Calculated properties

compound	space group	case	functional	remark	result
ordered FeTe0.25Se0.75S	No. 8	-	DFT (PBEsol)	-	ΔE_f -0.5 eV atom⁻¹
ZrNb2Mo2	No. 63	(001) surface plane, 7.0 Å thick	HSE06 hybrid DFT	-	calculated bandgap energy 0.0 eV
KV3Sb5	No. 191	Bi incorporated on the Sb sublattice (Bi(Sb)) (6-fold site), substitution level 1/15	rVV10	doubtful: it includes the strain energy of another functional's geometry	substitutional energy 0.6 eV
Ba5RhAu2	No. 55	-	DFT (PBEsol)	-	bulk modulus B_0 25 GPa
TiNb2Mo3	No. 35	-	DFT (PBEsol)	-	θ_D^el 380.1 K
K2HfTaO6	No. 225	neutral N interstitial (N(i)), 40 atoms/cell	DFT (PBEsol)	-	density of states N(E) averaged over approximately E_F ± 0.4 eV 0.239 states/eV per atom
ordered Ta0.25Nb0.75Ni4Al	No. 215	-	DFT (PBEsol)	-	calculated bandgap energy 0.0 eV
RbAuTe	No. 194	Sb incorporated on the Te sublattice (Sb(Te)), substitution level 1/8	HSE06 hybrid DFT	doubtful: it includes the strain energy of another functional's geometry	substitutional energy 1.0 eV